crystal, space group, case, theory, WF [eV], measured
TiMnAl (211) surface, "Imma, orthorhombic", -, r2SCAN, 4.11, -
ScTiTaOs4Al (111) surface, "P4/mmm, tetragonal", -, PBEsol, 4.24, -
Pd2HfGa (10-11) surface, "P6_3/mmc, hexagonal", -, PBEsol, 3.94, -
PaTaC2 (012) surface, "Pnma, orthorhombic", -, r2SCAN, 2.70, -
Mg3Ni2 (0001) surface, "P-3m1, trigonal", nonmagnetic calculation, r2SCAN, 3.21, -
Yb4ZrN4 (001) surface, "C2/m, monoclinic", -, r2SCAN, 2.69, -
ZrSi2, Cmcm, (151) surface, r2SCAN, 4.17, ZrSi2 (Cmcm): work function 3.9 eV (approximate mid-value of reported values)
Nb2AuN (001) surface, "Cmcm, orthorhombic", -, r2SCAN, 4.03, -
Hf2BP (10-13) surface, "P6_3/mmc, hexagonal", -, r2SCAN, 4.39, -
Co5Ir2 (111) surface, "C2/m, monoclinic", -, r2SCAN, 4.75, -
Ti3AgAu2Al3, Cmcm, (001) surface, r2SCAN, 4.60, -
SnGe6 (2-1-13) surface, "R-3, rhombohedral", -, r2SCAN+rVV10, 4.50, -
LaMgSn, Pnma, (102) surface, r2SCAN, 3.01, -
Cd2Sn5Te8 (0001) surface, "R-3m, rhombohedral", -, r2SCAN, 6.11, -
Er2Pt9Ga3 (101) surface, "Cmcm, orthorhombic", -, r2SCAN, 4.40, -
Ta2MnCo3 (11-20) surface, "R-3m, rhombohedral", -, r2SCAN, 4.37, -
FeCoSi2, P21, (201) surface, r2SCAN, 5.02, -
ZrGeSi (010) surface, "Cmcm, orthorhombic", -, PBEsol, 4.20, -
TbNb4S8 (0001) surface, "P6_3/mmc, hexagonal", -, r2SCAN, 2.79, -
Pt8Cu (211) surface, "I4/mmm, tetragonal", -, r2SCAN, 5.23, -
Zr2TaSn2C2 (0001) surface, "P-3m1, trigonal", -, r2SCAN, 5.10, -
Pt2Ge, I4/mmm, (111) surface, r2SCAN, 5.02, -
Mo2GeC, P63/mmc, (10-11) surface, r2SCAN, 4.31, -
La3Ge2, R-3, (10-10) surface, PBEsol, 3.01, -